Simulation summary

| Crystal | System | Method | Remark | Result |
|---|---|---|---|---|
| dissociation of adsorbed H$_{2}$ into 2 adsorbed H atoms on Rh(111) at a Cl precoverage of 4.0 nm⁻² | 1.01 nm² cell | optB88-vdW//rev-vdW-DF2 | not checked against measurements | energy change of the surface reaction, each species adsorbed on its own -0.27 eV |
| the reaction Nb(N(CH3)2)3* → Nb(N(CH3)2)2* + N(CH3)2* on Si-terminated NbSi2(10-12) | - | optB88-vdW//rev-vdW-DF2 | this method puts whole depositions too far uphill | energy change of the surface reaction, each species adsorbed on its own -0.39 eV |
| a-Al$_{2}$O$_{3}$ (7.2 OH/nm²) | reaction [C6H6N]* + AlMe2(OiPr) → Me* + [C6H6N]AlMe(OiPr) (AlMe2(OiPr) = isopropoxodimethylaluminium) at a full inhibitor layer of aniline (bound by aniline + OH* → C6H6N* + H2O; 4.5 per nm²), 1.11 nm² cell | r2SCAN+rVV10 | not checked against measurements; one patch of a glass that a learned potential made; the slab has a lower form | ΔE, separated reactants → adsorbed products -0.23 eV; ΔE, separated reactants → separated products 0.58 eV |
| SiCl$_{3}$I(a) → SiCl$_{3}$(a) + I(a) on the (110) face of CsCl-prototype RuSi terminated by both Ru and Si | - | optB88-vdW//rev-vdW-DF2 | not checked against measurements | energy change of the surface reaction, each species adsorbed on its own -1.66 eV |
| the reaction AlHF2* → AlHF* + F* on Al-terminated Al3Ti(110) | - | RPBE//rev-vdW-DF2 | this method puts whole depositions too far uphill | energy change of the surface reaction, each species adsorbed on its own 0.46 eV |
| the reaction W(C6H6)* → W* + C6H6* on Si-terminated tetragonal WSi2(112) | - | optB88-vdW//rev-vdW-DF2 | this method puts whole depositions too far uphill | energy change of the surface reaction, each species adsorbed on its own 1.61 eV |
| CH$_{2}$NH* → CH$_{2}$* + NH* on the Si-terminated C49-TiSi$_{2}$(021) surface (a < c < b) | - | optB88-vdW//rev-vdW-DF2 | not checked against measurements; the surface itself rearranges | energy change of the surface reaction, each species adsorbed on its own -0.81 eV |
| the reaction N2H4* + F* → NH2NH* + HF* on Mo(321) | - | optB88-vdW//rev-vdW-DF2 | not checked against measurements | energy change of the surface reaction, each species adsorbed on its own 1.05 eV |
| the reaction CH3NH* → CH2NH* + H* on Al/Co-terminated CoAl(110) | - | optB88-vdW//rev-vdW-DF2 | not checked against measurements | energy change of the surface reaction, each species adsorbed on its own -0.45 eV |
| loss of one H atom from adsorbed Hf(NH$_{2}$)Cl$_{4}$ to the Hf/N-terminated HfN(100) surface, leaving Hf(NH)Cl$_{4}$* and H* | - | RPBE//rev-vdW-DF2 | this method puts whole depositions too far uphill; the program warned about an electronic state | energy change of the surface reaction, each species adsorbed on its own -0.34 eV |
| amorphous SiO2 with 4.1 OH per nm² | reaction O-H* + HfCp(NMe2)3 → O-Hf(C5H5)(NMe2)2* + HNMe2 (HfCp(NMe2)3 = (cyclopentadienyl)tris(dimethylamido)hafnium) at a full inhibitor layer of butyltrihydroxysilane (bound by Si(nBu)(OH)3 + H* → SiC4H11O2* + H2O; 2.8 per nm²), 1.45 nm² cell | r2SCAN+rVV10 | not checked against measurements; one patch of a glass that a learned potential made; the slab has a lower form | ΔE, separated reactants → adsorbed products 0.05 eV |
| Mo(NH$_{2}$)(HI)I* → Mo(NH$_{2}$)I* + HI* on the Mo/N-terminated β-Mo$_{2}$N(001) surface | - | rev-vdW-DF2 | this method puts whole depositions too far uphill; the program warned about an electronic state | energy change of the surface reaction, each species adsorbed on its own -0.10 eV |
| cyclo[C(CHC)CH(O)CHCCHCH]* + * → cyclo[C(CHC)CH(O)CHCCCH]* + H* over Ru(10-11) | - | optB88-vdW//rev-vdW-DF2 | not checked against measurements | energy change of the surface reaction, each species adsorbed on its own 0.06 eV |
| (110)-oriented silicon in which every top surface atom carries one H atom | etch step F2(g) → F (on the site's neighbour H) + F (on the site's own Si), with the surface's Si-H parted, which frees HF (the first reaction of F2 near the Si-Si back bond of (*Si)(*SiH)2SiH), 1.25 nm² cell | HSE06-D3(BJ)//r2SCAN+rVV10 with a CCSD(T) cluster correction | not checked against measurements | energy change on forming the product from the separated reactants -6.84 eV |
| Si(001)-(2×1) with all other surface sites capped by H | reaction B2H6(g) → BH3* + BH3(g) (dissociative adsorption; one BH3 stays on the Si atom) at the two atoms of one dimer (bare Si and bare Sb), 2.36 nm² cell | RPBE//r2SCAN+rVV10 | not checked against measurements; other bonds change too; the surface rearranged as it relaxed | energy of reaction between isolated reactants and isolated products 1.29 eV |
| reaction Al(CH3)2(Cp)* → Al(CH3)2* + (Cp)* on Al-terminated RuAl(100) | - | r2SCAN+rVV10//rev-vdW-DF2 | this method puts whole depositions too far uphill | energy change of the surface reaction, each species adsorbed on its own 0.13 eV |